Crystal	Space group	Method	Result
LaMgFeH5	#44	r2SCAN meta-GGA	calculated band gap E_g 0.48 eV
PrOs2Si2	#139	r2SCAN meta-GGA	formation enthalpy -0.75 eV per atom
TaMnSi	#189	DFT (PBE)	incompressibility 204 GPa
LaF4	#174	r2SCAN meta-GGA	net magnetization 0.00 μ_B/atom
RaBa3Ta2O9	#164	HSE06 hybrid DFT	net magnetization 0.00 μ_B/atom
Fe2MnGa	I4/mmm	r2SCAN meta-GGA	density 7.69 g/cm³; decomposition energy (negative if stable) 81 meV atom⁻¹; atomization energy per atom 3.90 eV per atom; DOS(E_F) 0.84 per eV per atom
RbMgSb	#129	DFT (PBE)	density 3.68 g/cm³; atomization energy per atom 2.24 eV per atom
CsPb2ScO6	#162	r2SCAN+rVV10	net magnetization 0.00 μ_B/atom
YThTeBr5	#6	rev-vdW-DF2	formation enthalpy -1.69 eV per atom
SrAl2Se4	I-4	DFT (PBE)	net magnetization 0.00 μ_B/atom
BaMnBeP2	#131	r2SCAN linear response	magnon bandwidth from linear-response theory 147 meV; linear-response Curie–Weiss temperature Θ_CW -1058 K; magnon velocity v_m calculated by the linear-response method 52.2 km s⁻¹
Ba8PdTe5O24	#12	r2SCAN meta-GGA	formation enthalpy -2.07 eV per atom